{"compound": "Sr3Ni4Cu2P6", "space_group": "Immm", "method": "DFT (r2SCAN)", "unscreened Drude plasma frequency ħω_p [eV]": 3.81, "unscreened plasma energy (minimum over polarisation directions) [eV]": 2.95, "first (lowest) plasmon energy [eV]": 16.30, "plasmonic figure of merit −ε′/ε″ at 633 nm": 0.21, "solar absorptance at zero transmittance [%]": 45, "visible transmittance T_vis at a film thickness of 10 nm [%]": 51}
{"compound": "Sc8Ge3AsTe4", "space_group": "R-3m", "method": "DFT (r2SCAN)", "unscreened Drude plasma frequency ħω_p [eV]": 2.69, "unscreened plasma energy (minimum over polarisation directions) [eV]": 2.43, "first (lowest) plasmon energy [eV]": 0.62, "extent of the optically clear region above the plasmon energy [eV]": 0.00, "solar absorptance at zero transmittance [%]": 58, "visible transmittance T_vis at a film thickness of 10 nm [%]": 36}